Calculated properties

Br3InNi (space group No. 62) by PET-OMat-S (machine-learned potential) → E_form -0.62 eV atom⁻¹
F12PtRb4Ti (space group No. 164) by PET-MAD-S 1.6+D3(BJ) (machine-learned potential) → E_form -3.01 eV atom⁻¹
PtNi2PdGe2Si2 (space group Pm) by DFT (PBEsol) → E_form -0.52 eV atom⁻¹
TaSi3C4 (space group P3m1) by DFT (PBE) → E_form -0.05 eV atom⁻¹
CdO6Sn2Zn (space group No. 146) by LAK (remark: doubtful: it includes the strain energy of another functional's geometry) → E_form -1.83 eV atom⁻¹
C15 LaMg2 (space group Fd-3m) by DFT (PBEsol) → E_form -0.12 eV atom⁻¹
In2Al2O3S3 (space group R3) by DFT (PBE) → E_form -1.25 eV atom⁻¹
N2NbTi (space group No. 12) by AM05 → E_form -1.72 eV atom⁻¹
GeSi (space group No. 166) by DFT-LDA (remark: doubtful: it includes the strain energy of another functional's geometry) → E_form 0.39 eV atom⁻¹
CdC2Se2 (space group Pc) by DFT (PBEsol) → E_form 0.86 eV atom⁻¹
SiSn (space group No. 119) by optB86b-vdW (remark: doubtful: it includes the strain energy of another functional's geometry) → E_form 0.31 eV atom⁻¹
Nb3Se8W (space group No. 44) by SevenNet-0 (machine-learned potential) (remark: doubtful: it includes the strain energy of another functional's geometry) → E_form -0.77 eV atom⁻¹